r2SCAN meta-GGA gives the (105) surface of Co2Ni3 (I4/mmm) a work function of 4.98 eV.
r2SCAN meta-GGA predicts that the (3 3 1) surface plane of Nb-Mo compound Nb3Mo (#225) has a work function of 4.13 eV.
r²SCAN+rVV10 gives a (0 0 1)-oriented ThW2Si2C surface (#123) a work function of 3.14 eV.
r2SCAN meta-GGA gives the (1 0 1) surface plane of Zr-Cd-Zn compound ZrCdZn2 (#123) a work function of 3.91 eV.